Calculated properties

When CH2CHCHCH2O* dissociation to CH2CHCHCH2* + O* at the (10-11) surface of ruthenium is calculated with RPBE//rev-vdW-DF2 (remark: not checked against measurements), the reaction energy at infinite separation of the adsorbed species is -0.81 eV.

We ran r²SCAN+rVV10 on the reaction Si-O + H2O → Si-OH + H-O of one molecule with one Si-O bond in amorphous SiO2 (mean over 3 typical bonds) (remark: this method missed its lab check on reaction energies; a learned potential made the glass) and found that its product-state energy with the free molecule plus empty glass as the zero of energy (negative = more stable) is 0.45 eV.

We ran rev-vdW-DF2 on the dissociation of adsorbed RhF into adsorbed Rh and F on Rh(111) with 15.9 preadsorbed Si atoms per nm² (simulation cell of 1.01 nm² in the surface plane) (remark: this method puts whole depositions too far uphill) and found that its reaction energy at infinite separation of the adsorbed species is -0.66 eV.

We ran RPBE//r²SCAN+rVV10 on the reaction iPrOH → OiPr* + H* (by O-H scission; iPrOH = isopropanol) on bare Cu(111) surface (lateral cell area: 0.88 nm²) (remark: not checked against measurements) and found that its energy of the adsorbed products relative to the separated reactants is 0.62 eV.

We ran RPBE//r²SCAN+rVV10 on the reaction Zn (adatom) + Ga (top layer) → Zn (top layer) + Ga (adatom) (an adatom's exchange into the top layer) on adsorbate-free GaSb(110) (1.58 nm² slab cell) (remark: not checked against measurements) and found that its energy change of the reaction is 0.19 eV.

When CHOH* dissociation to COH* + H* at the (321) surface of molybdenum is calculated with optB88-vdW//rev-vdW-DF2 (remark: not checked against measurements), the reaction energy at infinite separation of the adsorbed species is -0.70 eV.

We ran ωB97M-V//r²SCAN+rVV10 on the reaction O-H* + O-InMe2* → (O)2InMe* + CH4 (later ligand exchange; following O-H* + InMe3 → O-InMe2* + CH4; the grafted In is bonded to one O and one OH of the surface) on hydroxylated bixbyite In2O3(111) surface with a bridging OH density of 3.4 nm⁻² (1.78 nm² slab cell) (remark: not checked against measurements) and found that its ΔE to the non-interacting products (reaction energy) is 1.00 eV, its reaction energy including product desorption, at the best site found is 0.78 eV, its surface reaction energy excluding product desorption is 0.80 eV and its ΔE_des of the gaseous product is 0.20 eV.

We ran RPBE//rev-vdW-DF2 on the reaction C2H4* → CH2CH* + H* on Si-terminated PtSi(011) (axes b < a < c) (remark: not checked against measurements) and found that its reaction energy at infinite separation of the adsorbed species is 0.38 eV.

We ran ωB97M-V//r²SCAN+rVV10 on the ligand transfer F* + GaCl3 → Cl* + GaFCl2, which hands Cl to a top Zr atom (originally bonded to 5 F and 3 O) on F-terminated m-ZrO2(-111) (18.0 F nm⁻²) (lateral cell area of 1.33 nm²) (remark: not checked against measurements; other bonds change too; the starting site has a lower form; the surface is metastable, as it has a lower form) and found that its energy change of reaction, separated reactants to products after desorption is 0.77 eV, its energy of the adsorbed product state with respect to the separated reactants is -0.60 eV and its energy change on desorption of the gaseous product is 1.37 eV.

When dissociation of H from adsorbed AlH2(N(CH3)3), leaving AlH(N(CH3)3)* with H* also adsorbed, on the Al/Rh-terminated (110) facet of RhAl is calculated with rev-vdW-DF2 (remark: this method puts whole depositions too far uphill), the reaction energy at infinite separation of the adsorbed species is -0.12 eV.

We ran optB88-vdW//rev-vdW-DF2 on WOCl2* dissociation to WCl2* + O* at the (110) surface of tungsten (remark: this method puts whole depositions too far uphill) and found that its reaction energy at infinite separation of the adsorbed species is -0.89 eV.

We ran r²SCAN+rVV10 on the etch step SF6(g) → 2 F (each on 1 Ti) + SF4 (on 1 Ti), where the SF4 is held only through its F, with no bond from its S to the surface (SF6 breaking its S-F bond) on adsorbate-free TiN(100) (lateral cell area of 1.16 nm²) (remark: not checked against measurements) and found that its ΔE_rxn (separated reactants → product) is -5.77 eV.

We ran optB88-vdW//rev-vdW-DF2 on the step in which adsorbed CH2CH and adsorbed O react to give adsorbed C2H2 and adsorbed OH on Co(0001) (remark: not checked against measurements) and found that its reaction energy at infinite separation of the adsorbed species is -0.39 eV.

When the reaction N-H* + HfCp(NMe2)3 → N-Hf(C5H5)(NMe2)2* + HNMe2 (HfCp(NMe2)3 = (cyclopentadienyl)tris(dimethylamido)hafnium) at a full inhibitor layer of 1,2,4-triazole (bound by triazole + NH2* → C2H2N3* + NH3; 3.4 per nm²) on amorphous Si3N4 with surface densities of 4.3 NH2 and 4.3 NH per nm² (lateral cell area: 1.16 nm²) is calculated with HSE06-D3(BJ)//r²SCAN+rVV10 (remark: not checked against measurements; its edge-sharing tetrahedra may be unusually reactive; one patch of a glass that a learned potential made; the separated products may be too high; the slab has a lower form), the ΔEr for non-interacting reactants going to non-interacting products is -0.25 eV.

When the reaction TaCp(CO)4* → Ta(CO)4* + (Cp)* on Si-terminated TaSi2(10-12) is calculated with RPBE//rev-vdW-DF2 (remark: this method puts whole depositions too far uphill; the surface itself rearranges), the reaction energy at infinite separation of the adsorbed species is -0.90 eV.

When the bond scission of adsorbed Al(CH3)F2 that gives AlF2* and CH3* on the Al-terminated (100) surface of RuAl is calculated with optB88-vdW//rev-vdW-DF2 (remark: this method puts whole depositions too far uphill), the reaction energy at infinite separation of the adsorbed species is 0.79 eV.

We ran optB88-vdW//rev-vdW-DF2 on the reaction CC(O)O* → CO2* + C* on Ir(211) (remark: not checked against measurements) and found that its reaction energy at infinite separation of the adsorbed species is -0.07 eV.

We ran RPBE//rev-vdW-DF2 on the elementary step Si2H6* + Cl* → SiH3SiH2* + HCl* on C49-phase TiSi2(021) with Si termination (axis order a < c < b) (remark: not checked against measurements) and found that its reaction energy at infinite separation of the adsorbed species is 0.40 eV.

When the formation of MoO2(NH2)Cl* and HCl* from MoO2(NH2)Cl2* and H* on the (001) facet of β-Mo2N terminated by both molybdenum and nitrogen is calculated with RPBE//rev-vdW-DF2 (remark: this method puts whole depositions too far uphill), the reaction energy at infinite separation of the adsorbed species is 0.87 eV.

When the reaction SnCl4(g) → SnCl3* + Cl* (dissociative adsorption) at the two atoms of one dimer (bare Si and bare Si) on otherwise H-covered Si(001)-2×1 (2.36 nm² cell) is calculated with r²SCAN+rVV10 (remark: not checked against measurements), the reaction energy ΔE, separated reactants → product is -3.36 eV.

When the splitting of surface-bound CH3CH into surface-bound CH3C and one hydrogen adatom on the molybdenum/silicon-terminated (110) face of tetragonal MoSi2 is calculated with r²SCAN+rVV10//rev-vdW-DF2 (remark: not checked against measurements), the reaction energy at infinite separation of the adsorbed species is -0.45 eV.

When the reaction P-O + HF → P-F + H-O of one molecule with one P-O bond in phosphosilicate glass with one P to eight Si (modelled as Si32P4O74) (at one 1.57 Å bond picked as typical, with the attacked P bonded to 4 O, and the leaving O to 1 P and 1 Si at an angle of 132° to the bond) is calculated with PBE0-D3(BJ) on r²SCAN+rVV10 geometries (remark: the same calculation in r2SCAN+rVV10 missed its lab check on reaction energies; the glass is a bond-switching model), the product-state energy with the free molecule plus empty glass as the zero of energy (negative = more stable) is 0.02 eV.

When the reaction OH* + BuSH → SBu* + H2O (BuSH = butanethiol) on amorphous Ta2O5 with 4.7 OH per nm² (1.27 nm² cell) is calculated with ωB97M-V//r²SCAN+rVV10 (remark: not checked against measurements; one patch of a glass that a learned potential made; the slab has a lower form), the energy of the adsorbed products relative to the separated reactants is -0.83 eV, the ΔEr for non-interacting reactants going to non-interacting products is -0.05 eV and the gaseous product desorption energy is 0.78 eV.

When the etch step H(g) → H (on the site's own Si), with the surface's Ge-Si (the named bond) parted (the first reaction of H• near the Si-Ge back bond of (*Ge)2SiH2; once the site has reacted with 1 H2) on H-terminated Si0.5Ge0.5(100)-(2×1) surface with one H per dimer atom (site with one Si atom initially bonded to two H (1.49, 1.49 Å) and two Ge (2.38, 2.38 Å), 1.22 nm² surface cell) is calculated with RPBE//r²SCAN+rVV10 (remark: not checked against measurements; its electronic state is in doubt; one random arrangement of the alloy), the ΔE_rxn (separated reactants → product) is -1.22 eV.

We ran PBE0-D3(BJ) on r²SCAN+rVV10 geometries on the reaction Si-CH3 + NH3 → Si-NH2 + CH4 of one molecule with one Si-CH3 bond in carbon-doped oxide (SiCOH) with one CH3 for every three Si (amorphous Si30C10O55H30 model) (lowest obtained in a survey of bonds of the same type) (remark: the same calculation in r2SCAN+rVV10 missed its lab check on reaction energies; the glass is a bond-switching model) and found that its reaction energy ΔE (from the isolated molecule and bare glass, byproduct released as gas, negative if favorable) is -0.79 eV.

We ran optB88-vdW//r²SCAN+rVV10 on the reaction O-H* + MoCl5 → O-MoCl4* + HCl at a full inhibitor layer of 3-hexyne (bound by hexyne + H* → C6H11*; 2.7 per nm²), less one molecule per cell, on amorphous TiO2 film surface with an areal OH density of 4.1/nm² (lateral cell area: 1.46 nm²) (remark: not checked against measurements; one patch of a glass that a learned potential made; the separated products may be too high) and found that its ΔEr for non-interacting reactants going to non-interacting products is -0.57 eV.

When bond scission in Ta(CH3O)(NH3)* to give Ta(CH3O)* and NH3* on the N-terminated ε-TaN(10-11) slab is calculated with optB88-vdW//rev-vdW-DF2 (remark: this method puts whole depositions too far uphill), the reaction energy at infinite separation of the adsorbed species is -0.44 eV.

When the elementary step CNH* → CN* + H* at the Hf/N-terminated (100) surface of HfN is calculated with optB88-vdW//rev-vdW-DF2 (remark: not checked against measurements; the program warned about an electronic state), the reaction energy at infinite separation of the adsorbed species is -0.99 eV.